Ag3O12Ta4 (1 0 0) [Im-3] | r2SCAN | specific surface energy 0.90 J/m^2
Rh2ZnAl [Fm-3m], (110) surface | r2SCAN | specific surface energy 2.12 J/m^2
B6Hf2Y (11-21) [P6/mmm] | r2SCAN | specific surface energy 2.60 J/m^2
BO6Sc3 (1 0 1) [Pnma] | r2SCAN | specific surface energy 1.49 J/m^2